When the reaction H(g) + H* → H2(g) (abstraction by a radical) at a surface Si atom on H-covered Si(001)-2×1, with one C atom just under the site (lateral cell area of 2.36 nm²) is calculated with RPBE//r2SCAN+rVV10 (remark: not checked against measurements), the adsorption energy before reaction (negative if bound) is 0.09 eV, the reaction energy (from the separated reactants to the separated products) is -1.16 eV, the reaction energy (from the separated reactants to the adsorbed products, before desorption) is -1.14 eV and the desorption energy of the gaseous product is -0.02 eV.

We ran r2SCAN on F on O's site in amorphous In-Ga-Zn oxide (In:Ga:Zn = 1:2:1) (charge -1, as a fluoride ion, with two electrons trapped near it, with F bonded to Zn at 2.04 Å, Ga at 2.10 Å) (remark: a learned potential made the glass; in a larger cell the conduction band may take its electrons) and found that its highest harmonic wavenumber of the defect's atoms, with the host held is 302 cm-1 and its Bader charge of that F is -0.82 e.

We ran HSE06 (relaxed in HSE06) on the V_O-2H complex in a-InZnO with In:Zn = 1:1 (site-averaged, Fermi level at the conduction band minimum (n-type limit), ½O2 and ½H2 references) (remark: a learned potential made the glass; not checked against measurements) and found that its formation energy (charge +2) is 1.79 eV and its formation energy (charge 0) is 3.91 eV.

When a Ga atom occupying a Hf lattice site in ordered Hf0.5Zr0.5O2 (Pc) (polar orthorhombic phase, Hf and Zr in alternate (001) planes, charge +1, spin 1, about C1 symmetry, nucleus: Hf with 7 O at 2.02 to 2.23 Å, 3.76 Å from the atom with the most spin) is calculated with r2SCAN on HSE06 geometries (remark: a lower, rearranged state exists), the net spin on the atom (in its Voronoi cell) is -0.016 electrons.